When tetragonal HfZr4Ag in P4/mmm, No. 123 is calculated with PBEsol, the N(E) within ~0.2 eV of E_F is 1.071 states/eV per atom, the Voigt–Reuss–Hill shear modulus is 39.88 GPa, the modulus of elasticity (Hill average) is 106.1 GPa, the single-crystal elastic constant C11 is 159.9 GPa, the single-crystal elastic constant C12 is 55.35 GPa and the single-crystal elastic constant C13 is 92.86 GPa. We ran HSE06 on Ca6Y2O in Fm-3m and found that its N(E) within ~0.2 eV of E_F is 0.829 states/eV per atom. We ran BEEF-vdW on rhombohedral TaNb2CrN4 in R3m, No. 160 and found that its N(E) within ~0.2 eV of E_F is 0.475 states/eV per atom, its spin polarization around the Fermi energy is 6.18 % and its largest on-site spin moment is 2.386 μ_B. We ran r2SCAN on rhombohedral Rh2CoNiAl4 in R-3m, No. 166 (constrained to the Rh2CoPtAl4 lattice) and found that its N(E) within ~0.2 eV of E_F is 0.282 states/eV per atom, its spin polarization around the Fermi energy is 37.43 % and its largest on-site spin moment is 1.268 μ_B. When tetragonal SnHgZnTe3 in I4mm, No. 107 (external pressure of 1 GPa) is calculated with r2SCAN, the N(E) within ~0.2 eV of E_F is 0.329 states/eV per atom. When trigonal Mn2Rh3Sb in P-3m1, No. 164 is calculated with r2SCAN, the N(E) within ~0.2 eV of E_F is 0.275 states/eV per atom, the spin polarization around the Fermi energy is 74.94 % and the largest on-site spin moment is 3.936 μ_B. We ran mBEEF on trigonal Ti5Ir3Ga2 in P3m1, No. 156 and found that its N(E) within ~0.2 eV of E_F is 0.989 states/eV per atom. We ran HSE06 on ScRh4In3 in R-3m (+4.5% shear strain between [1-100] and [0001]) (remark: doubtful: the average over energy may be far from the value at the Fermi level itself, and can even change the other way) and found that its N(E) within ~0.2 eV of E_F is 0.328 states/eV per atom.